1. Y3IrAg2In3 (P-62m): r2SCAN meta-GGA Y 4d partial density of states at the Fermi level per eV per Y atom 0.94, Ir 5d partial density of states at the Fermi level per eV per Ir atom 0.58, Ag 4d partial density of states at the Fermi level per eV per Ag atom 0.052, In 5s partial density of states at the Fermi level per eV per In atom 0.021, In 5p partial density of states at the Fermi level per eV per In atom 0.67
2. tetragonal Y₂MgPt₃Si₄ (yttrium magnesium platinum silicide) (P-4m2): r2SCAN meta-GGA Y 4d partial density of states at the Fermi level per eV per Y atom 0.39, Pt 5d partial density of states at the Fermi level per eV per Pt atom 0.16, Si 3p partial density of states at the Fermi level per eV per Si atom 0.24